First-principles data

According to DFT-PBEsol, RuIr(110) surface (P4/mmm, #123) (9.5 Å slab) has a density of states N(E) averaged over approximately E_F ± 0.2 eV of 1.287 states/eV per atom.
At the DFT (LDA) level, the (001) surface of PdAu2 (Cmcm) (10.3 Å film) (remark: doubtful) shows a density of states N(E) averaged over approximately E_F ± 0.2 eV of 0.347 states/eV per atom.
According to DFT-PBE, PdCo2(10-10) surface (P-3m1, #164) (9.1 Å slab) has a density of states N(E) averaged over approximately E_F ± 0.2 eV of 1.051 states/eV per atom, a spin polarization ratio near the Fermi energy of -68.61 % and a max. atomic spin moment m_s of 1.970 Bohr magnetons.
At the DFT-PBE level, PdNi(11-20) surface (R-3m, #166) (9.4 Å slab) shows a density of states N(E) averaged over approximately E_F ± 0.2 eV of 1.678 states/eV per atom, a spin polarization ratio near the Fermi energy of -82.96 % and a max. atomic spin moment m_s of 0.896 Bohr magnetons.
At the AM05 level, VPtNi (C2/c, #15) shows a density of states N(E) averaged over approximately E_F ± 0.2 eV of 0.769 states/eV per atom.
According to DFT (r2SCAN), the (110) surface of OsRuB4 (Pmm2) (9.7 Å film) has a density of states N(E) averaged over approximately E_F ± 0.2 eV of 0.299 states/eV per atom.
At the r2SCAN+rVV10 level, the (110) surface of Co (Fm-3m) (6.2 Å film) shows a density of states N(E) averaged over approximately E_F ± 0.2 eV of 0.942 states/eV per atom, a spin polarization ratio near the Fermi energy of -71.93 % and a max. atomic spin moment m_s of 2.064 Bohr magnetons.
At the LDA (VWN) level, a slab model of the (10-10) surface of AuCuSn2 (thickness ~8 Å, Sb replacing the outermost Sn atoms) shows a density of states N(E) averaged over approximately E_F ± 0.2 eV of 0.394 states/eV per atom.
At the DFT (LDA) level, Ti4CN(100) surface (I-4m2, #119) (6.2 Å slab) shows a density of states N(E) averaged over approximately E_F ± 0.2 eV of 0.724 states/eV per atom.
At the DFT-PBEsol level, WMo2Si6(001) surface (Immm, #71) (19.2 Å slab) shows a density of states N(E) averaged over approximately E_F ± 0.2 eV of 0.333 states/eV per atom.
At the DFT-PBE level, CsCl-type RuZr(110) surface (9.1 Å slab) shows a density of states N(E) averaged over approximately E_F ± 0.2 eV of 0.742 states/eV per atom.
According to DFT-PBEsol, Ta2Nb2Mo2C3(001) surface (C2/m, #12) (20.9 Å slab) has a density of states N(E) averaged over approximately E_F ± 0.2 eV of 0.484 states/eV per atom.
At the DFT (LDA) level, ZrTa2C3(001) surface (I4/mmm, #139) (20.3 Å slab) shows a density of states N(E) averaged over approximately E_F ± 0.2 eV of 0.340 states/eV per atom.
According to r2SCAN+rVV10, Ta2NbC2Si(110) surface (I4mm, #107) (4.4 Å slab) has a density of states N(E) averaged over approximately E_F ± 0.2 eV of 0.498 states/eV per atom.
According to PBEsol+SOC, Zr2Ag (I4/mmm) has a density of states N(E) averaged over approximately E_F ± 0.2 eV of 0.626 states/eV per atom and an average band velocity magnitude at E_F of 4.149 10⁵ m/s.
According to PBE+D3(BJ), alpha-LaC2 has a density of states N(E) averaged over approximately E_F ± 0.2 eV of 0.336 states/eV per atom and an average band velocity magnitude at E_F of 7.288 10⁵ m/s.
At the DFT (LDA) level, a two-dimensional crystal of ZrSeTe (P3m1, #156) (thickness of 2 layers) shows a density of states N(E) averaged over approximately E_F ± 0.2 eV of 0.248 states/eV per atom.
According to DFT (LDA), alpha-MoSi2(001) surface (15.7 Å slab) (remark: doubtful) has a density of states N(E) averaged over approximately E_F ± 0.2 eV of 0.287 states/eV per atom.
According to DFT-PBE, Co2AlBi (P21, #4) (remark: doubtful) has a density of states N(E) averaged over approximately E_F ± 0.2 eV of 0.592 states/eV per atom.
At the DFT (LDA) level, ScNbSe4 (P2/m, #10) shows a density of states N(E) averaged over approximately E_F ± 0.2 eV of 0.226 states/eV per atom.
At the DFT-PBEsol level, Ti4MoN5(100) surface (C2/m, #12) (12.9 Å slab) shows a density of states N(E) averaged over approximately E_F ± 0.2 eV of 0.426 states/eV per atom.
At the DFT-PBE level, ordered Zr0.5Ti0.5FeH(010) surface (Amm2, #38) (6.0 Å slab) shows a density of states N(E) averaged over approximately E_F ± 0.2 eV of 0.621 states/eV per atom and a spin polarization ratio near the Fermi energy of -0.07 %.
According to DFT-PBEsol, Fe(111) surface (Fm-3m, #225) (9.8 Å slab) (remark: doubtful) has a density of states N(E) averaged over approximately E_F ± 0.2 eV of 1.819 states/eV per atom.
At the vdW-DF level, MnZn3(0001) surface (P63/mmc, #194) (4.3 Å slab) (remark: doubtful) shows a density of states N(E) averaged over approximately E_F ± 0.2 eV of 0.644 states/eV per atom and a spin polarization ratio near the Fermi energy of -52.09 %.
According to DFT-PBEsol, the (110) surface of fluorite-type LaH2 (Fm-3m) (9.9 Å film) has a density of states N(E) averaged over approximately E_F ± 0.2 eV of 0.317 states/eV per atom.
According to r2SCAN+rVV10, ZrSnTe4 (P2/m, #10) has a density of states N(E) averaged over approximately E_F ± 0.2 eV of 0.379 states/eV per atom.
At the DFT-PBE level, the (001) surface of TiW (P21/m) (5.1 Å film) shows a density of states N(E) averaged over approximately E_F ± 0.2 eV of 1.928 states/eV per atom.
According to DFT-PBE, Ta2NbC3(10-10) surface (P-3m1, #164) (5.4 Å slab) has a density of states N(E) averaged over approximately E_F ± 0.2 eV of 0.355 states/eV per atom.
At the DFT-PBE level, ordered Ta0.5Nb0.5C (P-6m2, #187) shows a density of states N(E) averaged over approximately E_F ± 0.2 eV of 0.840 states/eV per atom, an average band velocity magnitude at E_F of 3.278 10⁵ m/s, a G_Hill of 118.7 GPa, a Hill-averaged Young's modulus of 312.0 GPa, a second-order elastic constant C11 of 481.9 GPa and a second-order elastic constant C12 of 172.3 GPa.
At the rev-vdW-DF2 level, WGeSi(110) surface (I4mm, #107) (13.8 Å slab) shows a density of states N(E) averaged over approximately E_F ± 0.2 eV of 0.570 states/eV per atom.
At the DFT (r2SCAN) level, MgSc2Ga2(100) surface (P4/mbm, #127) (10.9 Å slab) (remark: doubtful) shows a density of states N(E) averaged over approximately E_F ± 0.2 eV of 0.780 states/eV per atom.
According to optB88-vdW, MoReS4 (Cm, #8) has a density of states N(E) averaged over approximately E_F ± 0.2 eV of 0.503 states/eV per atom.